First-principles data

Compound & Case & Theory & Remark & Substitution energy per O replaced with 2 Cl, relative to the clean slab, with HCl as reactant and H₂O as by-product (negative if exothermic) [eV] \\
\hline
Pca2_1 HfO₂ (011) slab in vacuum (8 cation layers) & c as the polar axis, 1 O removed from each side per 37 Å² cell, 2 Cl added for every O removed & r²SCAN+rVV10 & not checked against measurements; includes the effect of the field from its faces' net charge; the bare film is only metastable; it may have no barrier to the lower form; only metastable & -2.549 \\